Fe7Pd2 [P-3m1]
functional: EAM (force field)
bulk modulus B: 183 GPa